Simulation summary

Formula, Case, Theory, Remark, Shortest distance from the molecule's N to the surface's Ru [Å], Shortest distance from the molecule's Hf to the surface's Ru [Å], Height of the precursor's Hf above the undisturbed layer's top heavy atom [Å], Net Bader charge of the adsorbed molecule [e]
Ru(0001) (clean surface), "tetrakis(dimethylamido)hafnium adsorbed on a full inhibitor layer of chlorotrimethylsilane (bound by SiMe3Cl → SiC3H8Cl* + ½ H2; 2.5 per nm²), less one molecule per cell,, 1.57 nm² supercell", r²SCAN+rVV10, "the inhibitors move aside, over an unknown barrier", 2.15, 2.87, -2.0, 0.14